Computed values

Q: What does r2SCAN+rVV10 give for tetragonal CsHf$_{10}$RhZn$_{3}$Bi$_{4}$ (P4mm)?
A: The mean surface energy of the equilibrium shape is 0.66 J/m², the share of the equilibrium shape on its main form of face is 61 %, the flatness of the equilibrium shape is 3.28, the elongation of the equilibrium shape is 1, the sphericity of the equilibrium shape is 0.72 and the formation energy of a 5 nm particle is -0.148 eV per atom.